Calculated properties

We ran SG4 on SrLa2SnO6 in R-3 and found that its hole effective mass mh* harmonically averaged over directions is 1.199 mₑ, its G_Hill is 47.73 GPa, its VRH Young's modulus is 122.3 GPa, its second-order elastic constant C11 is 201.4 GPa and its second-order elastic constant C12 is 89.98 GPa.
We ran PBEsol on vanadium tantalum niobium carbide (V2Ta3Nb2C7) in #160 (uniaxially strained by +0.8% along [0001]) and found that its density of electronic states g(E) within roughly 0.4 eV on either side of the Fermi level is 0.398 states/eV per atom, its energy difference ΔE with respect to the unstrained lattice is 0.914 meV per atom and its tension-positive uniaxial stress is 3.535 GPa.